Calculated properties

Within DFT-PBE, a zinc-blende boron monoarsenide(1 1 0) slab (10.2 Å film) is found to have an avg. NN distance r_NN of 2.049 Å, a separation of the film's two opposite outermost atomic planes of 8.841 Å and a smallest interatomic separation of 2.008 Å.
Within PBE+D3(BJ), a sheet of Ta2SSe3 [Pm] (2 layers) is found to have an avg. NN distance r_NN of 2.527 Å, a geometric thickness (center to center of the outermost atoms) of 9.666 Å and an average spacing between adjacent layers of 6.244 Å.
A film, in (100) orientation, of TaTiSi₂ (about 10 Å thick (on the ordered crystal's own axes), with Nb for the outermost Ti) was studied in DFT (LDA), where its avg. NN distance r_NN equals 2.540 Å, its geometric thickness (center to center of the outermost atoms) equals 8.906 Å and its first-neighbor distance from a substitutional site to the film's host atoms equals 2.505 Å.
Within rev-vdW-DF2, a 2D form of MoSeTe [P3̄m1] (3 layers) is found to have an avg. NN distance r_NN of 2.610 Å, a geometric thickness (center to center of the outermost atoms) of 17.07 Å and an average spacing between adjacent layers of 6.787 Å.
Within DFT-PBEsol, the (100) surface of Pd3Ag [I4/mmm] (3.9 Å film) is found to have an avg. NN distance r_NN of 2.679 Å, a separation of the film's two opposite outermost atomic planes of 2.506 Å and a smallest interatomic separation of 2.647 Å.
Within DFT-PBEsol, an ordered Sc₀.₆Al₀.₄N(1 1 0) slab [I4/mmm] (4.3 Å film) is found to have an avg. NN distance r_NN of 2.046 Å, a separation of the film's two opposite outermost atomic planes of 2.261 Å and a smallest interatomic separation of 1.941 Å.
A 2D form of stannous oxide (SnO) [Pmn2₁] (2 layers) was studied in PBE+D3(BJ), where its avg. NN distance r_NN equals 2.141 Å, its geometric thickness (center to center of the outermost atoms) equals 8.374 Å and its average spacing between adjacent layers equals 5.708 Å.
Within PBE+D3(BJ), a 2D form of TaSSe [P6₃mc] (3 layers) is found to have an avg. NN distance r_NN of 2.511 Å, a geometric thickness (center to center of the outermost atoms) of 15.65 Å and an average spacing between adjacent layers of 6.199 Å.
The (10-10) surface of Sn3SSe2 [P-3m1] (3.6 Å film) was studied in DFT-PBEsol, where its avg. NN distance r_NN equals 2.646 Å, its separation of the film's two opposite outermost atomic planes equals 3.145 Å and its smallest interatomic separation equals 2.573 Å.
an orthorhombic zinc germanium dinitride(1 0 0) slab [Pna2₁] (10.9 Å film) was studied in DFT-PBEsol, where its avg. NN distance r_NN equals 1.850 Å, its separation of the film's two opposite outermost atomic planes equals 9.336 Å and its smallest interatomic separation equals 1.754 Å.
Within DFT-PBEsol, a ScNbSi₂(1 0 0) slab [Pmn2₁] (7.3 Å film) is found to have an avg. NN distance r_NN of 2.502 Å, a separation of the film's two opposite outermost atomic planes of 5.763 Å and a smallest interatomic separation of 2.375 Å.
Within DFT-PBE, an ordered Sc₀.₄In₀.₂Al₀.₄N(1 1 0) slab [C2/m] (5.9 Å film) is found to have an avg. NN distance r_NN of 1.930 Å, a separation of the film's two opposite outermost atomic planes of 5.348 Å and a smallest interatomic separation of 1.856 Å.
Within DFT-PBEsol, the (010) surface of Ti3NbCN3 [Cm] (7.5 Å film) is found to have an avg. NN distance r_NN of 2.029 Å, a separation of the film's two opposite outermost atomic planes of 6.124 Å and a smallest interatomic separation of 1.959 Å.
Within DFT-PBEsol, a film, in (0001) orientation, of Ni₂In₃ (about 11 Å thick, with Si for the outermost In) is found to have an avg. NN distance r_NN of 2.476 Å, a geometric thickness (center to center of the outermost atoms) of 8.181 Å and a first-neighbor distance from a substitutional site to the film's host atoms of 2.277 Å.
Within DFT-PBEsol, the (112̄0) facet of chromium monoselenide (CrSe) [P6₃/mmc] (5.5 Å film) (remark: not the ground state) is found to have an avg. NN distance r_NN of 2.478 Å, a separation of the film's two opposite outermost atomic planes of 3.758 Å and a smallest interatomic separation of 2.456 Å.
Within DFT-PBEsol, the (11-20) surface of ScInAl2N4 [P3m1] (6.6 Å film) is found to have an avg. NN distance r_NN of 1.915 Å, a separation of the film's two opposite outermost atomic planes of 5.339 Å and a smallest interatomic separation of 1.796 Å.
a wurtzite boron nitride(101̄0) slab (4.4 Å film) was studied in DFT-PBE, where its avg. NN distance r_NN equals 1.424 Å, its separation of the film's two opposite outermost atomic planes equals 4.042 Å and its smallest interatomic separation equals 1.424 Å.
an AgCuO₄(1 1 0) slab [Imma] (4.1 Å film) was studied in DFT-PBEsol, where its avg. NN distance r_NN equals 1.783 Å, its separation of the film's two opposite outermost atomic planes equals 4.420 Å and its smallest interatomic separation equals 1.395 Å.
Within DFT-r2SCAN, a KSnAs(101̄0) slab [P6₃mc] (14.2 Å film) is found to have an avg. NN distance r_NN of 2.892 Å, a separation of the film's two opposite outermost atomic planes of 14.38 Å and a smallest interatomic separation of 2.635 Å.
Within DFT (LDA), an ordered ZnS₀.₈Te₀.₂(1 0 0) slab [I4̄m2] (3.9 Å film) is found to have an avg. NN distance r_NN of 2.244 Å, a separation of the film's two opposite outermost atomic planes of 7.876 Å and a smallest interatomic separation of 2.204 Å.
Within DFT-PBEsol, a FeSi-type ruthenium monosilicide(0 0 1) slab [P2₁3] (11.7 Å film) is found to have an avg. NN distance r_NN of 2.394 Å, a separation of the film's two opposite outermost atomic planes of 10.08 Å and a smallest interatomic separation of 2.376 Å.
an In₂GaP₂As(1 0 0) slab [Imm2] (4.2 Å film) was studied in DFT-PBE, where its avg. NN distance r_NN equals 2.419 Å, its separation of the film's two opposite outermost atomic planes equals 2.872 Å and its smallest interatomic separation equals 2.354 Å.
A 2D form of SnPtS₂Se₂ [C2/m] (3 layers) was studied in PBE+D3(BJ), where its avg. NN distance r_NN equals 2.483 Å, its geometric thickness (center to center of the outermost atoms) equals 14.63 Å and its average spacing between adjacent layers equals 5.737 Å.
The (101) surface of LaCo2Ge2 [I4/mmm] (3.8 Å film) was studied in DFT-PBE, where its avg. NN distance r_NN equals 2.283 Å, its separation of the film's two opposite outermost atomic planes equals 3.038 Å and its smallest interatomic separation equals 2.224 Å.